DFT results

harmonic transition-state theory on r2SCAN+rVV10//rev-vdW-DF2 predicts that the reaction Cu(cyclo[CCHCHCHCH])(P(CH3)3)* → Cu(P(CH3)3)* + cyclo[CCHCHCHCH]* on Al-terminated θ-CuAl2(001) (remark: the same calculation in rev-vdW-DF2 missed its lab check on barriers; no saddle, as the path falls straight to the products) has a log10(kf/s⁻¹) at 200 °C of 13.0, a log10(kf/s⁻¹) at 300 °C of 12.9, a log10(kf/s⁻¹) at 400 °C of 12.8 and a log10(k_rev/s⁻¹) at 300 °C, per site at unit coverages of 5.4.

harmonic transition-state theory on RPBE//rev-vdW-DF2 gives the reaction H2O2* → 2 OH* on Ir(111) precovered with 1.9 (EtCp) per nm² (1.61 nm² cell) (remark: the reactant is unbound in this method, so this means little) a log10(kf/s⁻¹) at 200 °C of 12.4, a log10(kf/s⁻¹) at 300 °C of 12.5 and a log10(kf/s⁻¹) at 400 °C of 12.5.

harmonic transition-state theory on optB88-vdW//rev-vdW-DF2 gives CHCC* dissociation into CHC* and C* on the Al-terminated NiAl(100) surface (remark: the same calculation in rev-vdW-DF2 missed its lab check on barriers; a much lower path may exist) a log10(kf/s⁻¹) at 200 °C of -8.8, a log10(kf/s⁻¹) at 300 °C of -5.0, a log10(kf/s⁻¹) at 400 °C of -2.3 and a log10(k_rev/s⁻¹) at 300 °C, per site at unit coverages of -6.5.

harmonic transition-state theory on r2SCAN+rVV10//rev-vdW-DF2 predicts that the reaction SiH2I2* → SiHI2* + H* on Si-terminated MnP-type RhSi(011) (axes b < a < c) precovered with 4.4 PF3 per nm² (slab cell with a surface area of 1.58 nm²) (remark: the same calculation in rev-vdW-DF2 missed its lab check on clean surfaces' barriers) has a log10(kf/s⁻¹) at 200 °C of 5.6, a log10(kf/s⁻¹) at 300 °C of 6.7, a log10(kf/s⁻¹) at 400 °C of 7.4, a log10(k_rev/s⁻¹) at 300 °C, per site at unit coverages of 3.8 and a log10 of the probability of reaction per impinging gas molecule at 300 °C, provided the layer does not block it of -7.0.